a mean-field microkinetic model on optB88-vdW//rev-vdW-DF2 (worse than guessing on published processes) gives thermally activated ALD of rhodium on Rh(111) with [Rh(η5-EtC5H4)(CO)2] in the first half-cycle and CH3CH2OH in the second (doses: 10 Pa for 2 s then 100 Pa for 10 s, with 5 s purges) (remark: this model missed its lab check; the model has no sink for the precursor's carbon, so any that stays limits growth; unlimited, CVD-like growth from an endless supply of gas, with solid C favoured; not yet steady) a net areal density of Rh atoms added per cycle at 400 °C of 0.70 atoms/nm².